Calculated properties

Crystal & Theory & Remark & Result \\
\hline
germanium grown at 820 °C with gallium and tin doping concentrations of 10^19.84 and 10^20.7 cm⁻³ & VASP (PBEsol with hybrid band edges) & - & log10 of the free hole concentration p in cm⁻³ 19.84; compensating charge density (log10 of the value in cm⁻³) 12.32; solute supersaturation Δμ -0.189 eV \\
Ga-doped Ge (10^20 cm⁻³) grown at 600 °C & VASP (PBEsol with hybrid band edges) & - & log10 of the free hole concentration p in cm⁻³ 20.00 \\
Al-doped 3C-SiC (10^19.5 cm⁻³) grown at 1800 °C with an anion share of 0.8 & our DFT code (r²SCAN) & - & log10 of the free hole concentration p in cm⁻³ 19.50; thermal ionisation energy of the acceptor 0.0839 eV; solute supersaturation Δμ -0.550 eV \\
GaAs:Mg (N_Mg = 10^17.9 cm⁻³, T_growth = 750 °C, anion share = 0.5) & our DFT code (r²SCAN) & - & log10 of the free hole concentration p in cm⁻³ 17.85; solute supersaturation Δμ -0.541 eV \\
GaAs:Be (N_Be = 10^17.5 cm⁻³, T_growth = 550 °C, anion share = 0.8) & VASP (PBEsol with hybrid band edges) & - & log10 of the free hole concentration p in cm⁻³ 17.46; thermal ionisation energy of the acceptor 0.0202 eV; log10 dopant solubility [cm^-3] 19.51; solute supersaturation Δμ -0.671 eV \\
GaP incorporating 25% GaAs and 10^19.3 beryllium atoms per cm³, grown at 1000 °C with anion share 0.5 under a hydrogen pressure of 10^−1 bar and subsequently heat-treated at 475 °C & our DFT code (r²SCAN) & - & log10 of the free hole concentration p in cm⁻³ 19.30; solute supersaturation Δμ -0.609 eV \\
800 °C-grown AlSb + 12% AlAs alloy (anion share 0, Ge dopant at 10^19.3 atoms/cm³) & HSE (33% exact exchange) defect energies in mass action & - & log10 of the free hole concentration p in cm⁻³ 18.82; log10 dopant solubility [cm^-3] 19.64; solute supersaturation Δμ -0.188 eV \\
CuGaO2 grown in a hydrogen ambient (10^−1 bar, 1100 °C, anion share 0.4, Cu share 1) with Mg at a doping level of 10^19.6 cm⁻³ and given a post-growth anneal at 450 °C & our DFT code (r²SCAN) & hydrogen from H2 or its compound with the anion, whichever gives it the lower chemical potential & log10 of the free hole concentration p in cm⁻³ 19.92; thermal ionisation energy of the acceptor 0.452 eV \\